Calculated properties

Within r2SCAN, BGaIn$_2$Ir$_3$ (Amm2) is found to have a magnetic moment per atom of 0.00 μB/atom.
HLaRh (Cmcm) was studied in r2SCAN+rVV10, where its magnetic moment per atom equals 0.00 μB/atom.
AsPZr (P4/nmm) was studied in r2SCAN, where its magnetic moment per atom equals 0.00 μB/atom.
Within r2SCAN, GaPt$_5$ (P6$_3$/mcm) is found to have a magnetic moment per atom of 0.00 μB/atom.
Al$_2$LiNaO$_4$ (R-3m) was studied in HSE06, where its magnetic moment per atom equals 0.00 μB/atom.
Within r2SCAN, GaK$_3$O$_8$V$_2$ (P-3m1) is found to have a magnetic moment per atom of 0.00 μB/atom.
CsGePt$_2$ (R-3m) was studied in PBE, where its magnetic moment per atom equals 0.00 μB/atom.
Zr10Sn3Si3 (P-62m) was studied in r2SCAN, where its magnetic moment per atom equals 0.00 μB/atom.
Within HSE06+D3, defect chalcopyrite Ga$_2$HgSe$_4$ is found to have a magnetic moment per atom of 0.00 μB/atom.
Within HSE06+D3, Al$_2$HgTe$_4$ (I-42m) is found to have a magnetic moment per atom of 0.00 μB/atom.
Within r2SCAN+rVV10, Cl$_3$CsMg (P6$_3$/mmc) is found to have a magnetic moment per atom of 0.00 μB/atom.
Within r2SCAN, BrNa$_3$O$_4$W (P6$_3$mc) is found to have a magnetic moment per atom of 0.00 μB/atom.
Within r2SCAN, GePrRu (P4/nmm) (remark: 4f moments left out) is found to have a magnetic moment per atom of 0.00 μB/atom.
Within r2SCAN, K2NiF4-type O$_4$SnSr$_2$ (I4/mmm) is found to have a magnetic moment per atom of 0.00 μB/atom.
Na4Mg3ZnH12 (P-1) was studied in r2SCAN, where its magnetic moment per atom equals 0.00 μB/atom.
Within r2SCAN, Ba$_3$O$_5$SSc$_2$ (P4/mmm) is found to have a magnetic moment per atom of 0.00 μB/atom.